(100)-oriented Si slab with a 2×1 reconstruction and every dimer atom singly terminated by Cl, one impact of a neutral 50 eV Ar atom, incident at 55° from the normal, on a line that passes 1.76 Å from Cl 1.9 Å above the top and 0.50 Å from Cl 1.9 Å above the top, slab at 0 K / PBEsol on r²SCAN geometries (remark: not checked against measurements; one trajectory, not a mean) / lasting change in total energy on going from the undisturbed target and free incident particle to the relaxed target plus any departed particles at rest: 4.31 eV